DFT results

According to HISS, HgSnSe (P3m1) has a lowest optical phonon frequency at Γ (imaginary shown as negative) of 55.16 1/cm.
At the HSE06 level, MoAl (Pmma) shows an atomic volume of 15.0 A^3/atom.
According to r²SCAN+SOC, ScTi2N3 (P-3m1) (in the unit cell of ScHf2N3) has a calculated band gap of 0.00 eV.
At the r²SCAN+SOC level, ZrMo5 (Cmmm) shows a calculated band gap of 0.00 eV.
According to PET-OMAD-S (machine-learned potential), Ta4NbW (C2/m) (+1.6% biaxial strain in (010), no Poisson relaxation) (remark: without LO-TO splitting) has a highest optical phonon frequency at Γ of 190 1/cm.
At the HISS level, TaW3Nb2 (Cmm2) shows a near-Fermi-level density of states (DOS, window half-width ≈ 0.2 eV) of 0.627 states/eV per atom.
According to r²SCAN+rVV10, Y3B2 (R-3m) has a near-Fermi-level density of states (DOS, window half-width ≈ 0.2 eV) of 0.985 states/eV per atom.
At the PBEsol level, Zr2IrNi3 (R-3m) shows a near-Fermi-level density of states (DOS, window half-width ≈ 0.2 eV) of 0.876 states/eV per atom, an arithmetic mean of the Voigt and Reuss shear moduli of 94.75 GPa, an isotropic Young's modulus in the Voigt–Reuss–Hill (VRH) scheme of 246.9 GPa, an elastic constant C11 of 335.2 GPa, an elastic constant C12 of 149.2 GPa and an elastic constant C13 of 142.8 GPa.
According to LDA, CGeSi4 (P3m1) (remark: doubtful: it includes the strain energy of another functional's geometry) has an E_form of 0.30 eV/atom.
According to SevenNet-0+D3(BJ) (machine-learned potential), CdAl2SnO6 (P-3m1) has an E_form of -2.12 eV/atom.
At the SevenNet-l3i5 (machine-learned potential) level, HfMoGe (Pnma) (+4.5% biaxial strain in the (100) plane) shows an E(ε) − E(0) of 35.73 meV per atom and an avg. in-plane stress (+ = tension) of 7.222 GPa.
According to HSE06, zinc-blende BeS (F-43m) (under biaxial strain of -1.5% in the (110) plane) has a calculated band gap of 3.97 eV. Measurements on unstrained BeS (F-43m) find a band gap of 5.5 eV.
According to LDA, Ca2HgF6 (Immm) (under biaxial strain of +2.4% in the (001) plane) has an E(ε) − E(0) of 6.712 meV per atom and an avg. in-plane stress (+ = tension) of 3.346 GPa.
At the SevenNet-l3i5 (machine-learned potential) level, ZrTa3C4 (I4/mmm) shows a lowest optical phonon frequency at Γ (imaginary shown as negative) of 109.3 1/cm.
According to HSE06, TaNbW2 (Fm-3m) has an E_form of -0.07 eV/atom.
At the PBEsol+SOC level, PtNi2Pb (I-4m2) (on the lattice of PtNi2Ga) shows a total magnetic moment per atom of 0.00 μB/atom.